Within PET-OMat-S (machine-learned potential), the (110) surface of VNiSi (F-43m) (9.7 Å film) is found to have a surface energy of 2.02 J/m². Within GGA-PBE, the (001) surface of MnP-type NiSi (Pnma) (14.0 Å film) is found to have a surface energy of 1.84 J/m². Within r2SCAN+rVV10, the (010) face of Ni$_{2}$GeSi (Pmc2$_{1}$) (11.3 Å slab) (remark: doubtful: it includes the strain energy of another functional's geometry) is found to have a surface energy of 2.43 J/m². Within SevenNet-0 (machine-learned potential), the (100) surface of Ni3Fe (I4/mmm) (7.1 Å film) is found to have a surface energy of 1.97 J/m².